Crystal  Symmetry  Method  Remark  Result
Ag4NiO2F  R-3m  r2SCAN  the magnetic order is undecided  maximum magnetic moment on an individual atom 1.02 Bohr magnetons; magnetisation μ_0M 0.00 T; magnitude of the spin polarization at the Fermi level 0.0 %; energy by which FM order is favored over the best competing order -2 meV per magnetic atom
W2MoReB4  Pmm2  r2SCAN  -  shear modulus 180.3 GPa; Young's modulus of elasticity 461 GPa
ScAuGa  Pnma  r2SCAN  -  formation enthalpy -0.80 eV atom⁻¹
AlOF  I41md  r2SCAN+D4  -  net magnetic moment μ 0.00 μ_B/atom